Simulation summary

Crystal  Symmetry  Functional  Result
Hf8C5  No. 166  r²SCAN  ρ_calc 12.48 g/cm³; energy relative to competing phases 26 meV/atom; E_coh per atom 7.71 eV/atom; density of states at the Fermi level 0.30 per eV per atom
BaZnSnWO6  No. 160  r²SCAN  ρ_calc 7.28 g/cm³; E_coh per atom 5.39 eV/atom